Calculated properties

MnP-type MoAs in Pnma was studied in r²SCAN, at 300 K with vibrations, where its phonon-corrected volume V at 300 K from the r2SCAN meta-GGA equals 16.41 Å³ per atom.